Computed values

- 4H-silicon carbide, Nb atom occupying a C lattice site (Nb$_{C}$), 4H polytype, C k site, charge state +1, Nb relaxed off-site, free-carrier scattering neglected, directionally averaged: HSE06 (partly with r2SCAN force constants) + T-matrix and Boltzmann transport (remark: the same calculation in r2SCAN missed its lab check on dopants that give free carriers; the defect's scattering is probably a little low; from a small supercell, whose images affect the defect strongly) threshold defect concentration (lowering the lattice thermal conductivity at 300 K by 10%) 1.3e+18 cm⁻³, threshold defect concentration (lowering the lattice thermal conductivity at 300 K by 50%) 2.4e+19 cm⁻³